| formula | symmetry | system | theory | result |
|---|---|---|---|---|
| Ta3NbO10 | Pm | - | r2SCAN | calculated widest gap near the Fermi level 3.378 eV; calculated gap between filled and empty levels 3.378 eV |
| TiPtSi₂ | - | (010)-cut slab, about 9 Å thick (on the ordered crystal's own axes), with Al for the outermost Si | r2SCAN | density of states within about 0.2 eV of the Fermi level 0.553 states/eV per atom |
| HfTiS₂Se₂ | Cm, no. 8 | two-dimensional structure, 1 layer | r²SCAN+rVV10 | energy of formation -1.5 eV per atom |
| MnGaGe (100) surface | P4/nmm, no. 129 | 9.9 Å film | PBE | density of states within about 0.2 eV of the Fermi level 0.458 states/eV per atom; largest spin moment on one atom 2.664 μB |